DFT results

We ran r²SCAN on In3Al2P2Sb3 [R3m] (-1.2% uniaxial strain along [1-100]) and found that its mean transverse strain is 0.324 %.

We ran r²SCAN on AlB2Ga2P5 [R3m, #160] (uniaxially strained by +1% along [0001]) and found that its mean transverse strain is -0.188 %.

When Cr2PdTe6 [P-31m] (-0.5% uniaxial strain along [11-20]) is calculated with rev-vdW-DF2, the mean transverse strain is 0.191 %.

When ZrIr2Au [P4/mmm] (+2% uniaxial strain along [001]) is calculated with r²SCAN, the mean transverse strain is -0.667 %.